Computed values

## tetragonal intermetallic IrIn6 (space group P4/mmm, tetragonal)
hybrid DFT (HSE06) results
bulk modulus K: 62 GPa

## monoclinic strontium zinc lead sulfide Sr2ZnPbS4 (space group P2/m, monoclinic)
GLLB-SC results
directionally averaged hole effective mass (harmonic mean): 0.722 m_0

## cubic Cs2S (cesium sulfide) (space group Fm-3m, cubic)
DFT (PBEsol) results
formation energy: -1.08 eV atom⁻¹
expt.: Cs2S (Pnma): formation enthalpy = -1.17 eV/atom (298 K)

## cubic intermetallic MgAuIn (space group F-43m, cubic)
DFT (PBEsol) results
formation energy: -0.43 eV atom⁻¹

## trigonal thallium magnesium indium chloride TlMgInCl6 (space group P312, trigonal)
DD-r²SCANH results
computed minimum vertical band gap: 6.474 eV

## triclinic silver zinc indium telluride AgZn3InTe5 (space group P1, triclinic)
DFT (PBEsol) results
remark: doubtful
orientationally averaged electronic relative permittivity εr,∞: 9.836
direction-averaged n(0): 3.136

## KLaBaF6 (space group P3)
EV93 results
remark: doubtful
directionally averaged hole effective mass (harmonic mean): 2.375 m_0

## ScTiAg2 (space group Pmma)
SevenNet-l3i5 (machine-learned potential) results
remark: doubtful: it relaxed to a cell whose proportions differ from the given one's by over 8%
cell volume per atom: 19.0 Å3/atom